## Co in P6$_{3}$/mmc, freestanding 0.99-nm-thick (0001)-oriented thin film, number of atomic layers N = 5
r2SCAN on rescaled PBEsol geometries results
remark: a lower magnetic state may have been missed
density of states at the Fermi level: 0.861 states/(eV atom)

## interstitial H in a non-crystalline In-Ga-Zn mixed oxide (In:Ga:Zn = 1:1:2 by moles of metal)
HSE06 (relaxed in HSE06) results
remark: a learned potential made the glass; probably too shallow; leaves out levels buried in the valence band
standard deviation over sites of the filled Kohn-Sham level of H (charge -1): 0.22 eV

## gaseous InF3(NHMe2), name: (dimethylamine)trifluoroindium
binary-encounter-Bethe (BEB) theory on Hartree-Fock orbitals with an ωB97M-V threshold results
remark: not checked against measurements
total electron-impact ionization cross section at 100 eV: 13.1 Å²
total electron-impact ionization cross section at 200 eV: 11.7 Å²
total electron-impact ionization cross section at 500 eV: 7.58 Å²
total electron-impact ionization cross section at 1000 eV: 4.79 Å²

## NH3 adsorbed on AlN(0001), with NH2 on three in four of the top Al atoms and NH3 on the rest, adsorbed without dissociation, 1.00/nm²
r2SCAN+rVV10 results
remark: the slab has an unscreened polarization field
deformation energy of the surface: 0.05 eV
deformation energy of the adsorbate: 0.00 eV
interaction energy of the deformed adsorbate and surface: -0.31 eV
nonlocal dispersion term of the adsorption energy: -0.09 eV
zero-point energy change on adsorption: 0.04 eV
highest harmonic wavenumber of the adsorbate: 3592 cm-1

## ZnInGaO4 in R3m, vacancy on O's site, ordered model, (1 Ga + 3 In)-coordinated O site, neutral
HSE06 (partly with r2SCAN force constants) + T-matrix results
remark: not checked against measurements; the real, disordered material conducts heat much less well; a lower structure may have been missed; this charge state may not be the stable one
resonant phonon-scattering frequency: 2.1 THz

## the reaction CH3CH(CH3)CH3* → CH3C(CH3)CH3* + H* on Hf/N-terminated HfN(100)
RPBE//rev-vdW-DF2 results
remark: not checked against measurements; the program warned about an electronic state
reaction energy (each species adsorbed separately): 0.00 eV

## niobium nitride (NbN) in P-6m2, hydrogen trapped by the niobium vacancy, H coordinated by 2 Nb and 4 N, vacancy formation energy included, H referenced to H$_{2}$ gas and removed Nb to elemental Nb
RPBE on rescaled r2SCAN geometries results
remark: not checked against measurements
solution energy (without zero-point energy): 3.24 eV
solution energy (with zero-point energy from r2SCAN): 3.36 eV

## Mo_Al defect in the topmost plane of the Al-terminated (110) surface of Al$_{3}$Ti
BEEF-vdW on rescaled rev-vdW-DF2 geometries results
remark: the same calculation in rev-vdW-DF2 missed its lab check on pure metals
substitution energy (Mo taken from solid Mo, Al returned to solid Al): 1.84 eV
segregation energy (from the like site 5.4 Å deep, negative if this site is favored): 0.59 eV